Simulation summary

When the (100) surface plane of B2La3N4 (space group Immm, #71) (7.2 Å thick layer) is calculated with HSE06, the vacuum work function is 2.85 eV.
We ran LDA on the (110) surface plane of AuRbSe3U (space group Cmcm, #63) (7.9 Å thick layer) and found that its vacuum work function is 4.14 eV.
When the (10-10) surface plane of AlTi2 (space group P-62m, #189) (8.7 Å thick layer) is calculated with r2SCAN, the vacuum work function is 3.38 eV.
When substitutional I on the Se site (site 4 of 4) in a sheet of Ge6Se8Sn (substitution level 1/16) is calculated with PBEsol (remark: doubtful), the vacuum work function is 4.73 eV.
We ran PBEsol on the (10-10) surface plane of Al3Ca3PtSn2 (space group P-62m, #189) (12.5 Å thick layer) and found that its vacuum work function is 3.32 eV.
We ran PBEsol on the (11-20) surface plane of Co5FePd2 (space group P3m1, #156) (3.8 Å thick layer) and found that its vacuum work function is 4.62 eV.
When the (11-20) surface plane of AgBPdPt (space group R3m, #160) (6.1 Å thick layer) is calculated with PBEsol, the vacuum work function is 4.93 eV.
When the (100) surface plane of CoLa3 (space group Pnma, #62) (3.5 Å thick layer) is calculated with r2SCAN, the vacuum work function is 2.58 eV.